{"compound": "bare (111)-oriented rhodium surface", "system": "ordered monolayer of the phosphonic acid C6H7O3P (R-PO(OH)2 → RPO3* + H2, R = phenyl)", "method": "r2SCAN+rVV10 on rev-vdW-DF2 geometries", "remark": "this kind of calculation missed its lab check", "packing density with the lowest energy per molecule among 3.22, 4.02 and 4.6 [molecules/nm²]": 4.02}
{"compound": "bare (111)-oriented platinum surface", "system": "ordered monolayer of the phosphonic acid C18H39O3P (R-PO(OH)2 → RPO3H* + ½ H2, R = octadecyl)", "method": "rev-vdW-DF2", "remark": "this kind of calculation missed its lab check; at one density or more, includes a rearrangement of the surface", "packing density with the lowest energy per molecule among 3.75, 4.28 and 5 [molecules/nm²]": 3.75}